Calculated properties

Compound  Symmetry  Theory  Result
La3Au2Ge4  C2/m  r2SCAN  average La Bader charge 1.59 e; average Au Bader charge -1.11 e; average Ge Bader charge -0.64 e
Rh2SnAs  Pmn2_1  r2SCAN  PDOS(EF) of rhodium 4d orbitals per eV per atom of Rh 0.22; PDOS(EF) of tin 5s orbitals per eV per atom of Sn 0.020; PDOS(EF) of tin 5p orbitals per eV per atom of Sn 0.10; PDOS(EF) of arsenic 4s orbitals per eV per atom of As 0.026; PDOS(EF) of arsenic 4p orbitals per eV per atom of As 0.15